DFT results

| compound | symmetry | case | measured | theory | remark | result |
|---|---|---|---|---|---|---|
| Ag<sub>3</sub>PSe<sub>4</sub> | Pmn2<sub>1</sub> | - | - | HSE06 | - | total magnetic moment per atom 0.00 μB/atom |
| CsMg2(BF4)5 | P-1 | - | - | r2SCAN | - | mean surface energy of the equilibrium morphology 0.11 J m-2; percentage area of the main crystallographic form in the equilibrium habit 58 %; equilibrium crystal shape (ECS) flatness 2.73; crystal elongation from the Wulff construction 1.03; formation energy at a particle size of 5 nm -3.255 eV/atom |
| Zn<sub>4</sub>B<sub>6</sub>O<sub>13</sub> | I-43m | - | - | r²SCAN+rVV10 | no self-trapped carrier was found | self-trapping energy of the electron polaron 0.00 eV |
| CdTi4(AsO4)6 | P-1 | - | - | r2SCAN | - | total magnetic moment per atom 0.00 μB/atom |
| LiZn2PSe | R3m | start: r²SCAN | - | G₀W₀@r²SCAN | - | lowest direct r2SCAN+G0W0 bandgap 2.38 eV; difference between the direct and fundamental band gaps (G0W0 from r2SCAN) 0.00 eV |
| Al<sub>2</sub>Fe<sub>4</sub>TaTiH | Pmmm | - | - | r2SCAN | - | mass per unit volume 8.31 g/cm^3; cohesive energy E<sub>c</sub> 4.78 eV/atom; DOS at E<sub>F</sub> 0.019 per eV per atom |
| YGa2 | P6/mmm | dilute Tl solute | - | r2SCAN | - | E<sub>sol</sub>(Tl_Y) 1.49 eV; enthalpy of solution of Tl substituting for Y at the solubility limit 1.49 eV; ΔV per Tl-for-Y substitution 9.7 Å^3; binding energy between a vacancy and substitutional thallium on the yttrium site 0.21 eV |
| scheelite-type rubidium periodate | - | spin-paired calculation | RbIO4 (tetragonal, I41/a): density = 3.918 g/cm³ (given as specific gravity) | r²SCAN+rVV10 | - | mass per unit volume 4.16 g/cm^3; cohesive energy E<sub>c</sub> 3.08 eV/atom |
| InYSe<sub>3</sub> | R3m | (10-17)-oriented surface | - | r²SCAN+rVV10 | - | surface energy γ 0.62 J m-2 |
| CuAl2O4 | I41/amd | (103) surface | - | r²SCAN+U | may be polar | surface energy γ 1.65 J m-2 |
| SnGa<sub>2</sub>ZnN<sub>4</sub> | Pc | - | - | DD-r²SCANH with spin-orbit coupling | - | DD-r2SCANH minimum direct gap minus fundamental gap 0.00 eV |
| 4H-tin disulfide | - | - | SnS2 (P-3m1): formation enthalpy = -167 kJ/mol, or -0.577 eV/atom (298 K) | HSE06+D3 | - | enthalpy of formation -0.52 eV/atom |
| InZn<sub>2</sub>AgTe<sub>4</sub> | I-42m | (102)-oriented surface | - | the study of adsorption in HSE06 (starting from r²SCAN+rVV10's structures) | - | HSE06-calculated oxygen adsorption energy ΔE_O 2.10 eV; HSE06-calculated sulfur adsorption energy ΔE_S 0.74 eV; ΔΔE_ads(O − S) from HSE06 hybrid DFT 1.35 eV |
| PbTa<sub>2</sub> | P4/nmm | - | - | r2SCAN | - | theoretical energy band gap 0.00 eV |
| MgThN2 | R-3m | - | - | r2SCAN | - | volume 14.8 Å3/atom |
| Ta<sub>5</sub>BiAg<sub>5</sub>LiCs<sub>12</sub>Te<sub>20</sub>Se<sub>4</sub> | F222 | - | - | r²SCAN+rVV10 | - | volume 39.3 Å3/atom |